Simulation summary

the study of adsorption in HSE06+D4 (starting from r2SCAN's structures) gives cubic lanthanum stannate(110) (Fd-3m) an adsorption energy of hydrogen from HSE06 with the D4 dispersion correction of -1.461 eV.
the study of adsorption in HSE06+D4 (starting from r2SCAN's structures) predicts that hexagonal Zr2GeN(10-10) (P6_3/mmc) has an adsorption energy of hydrogen from HSE06 with the D4 dispersion correction of -0.29 eV.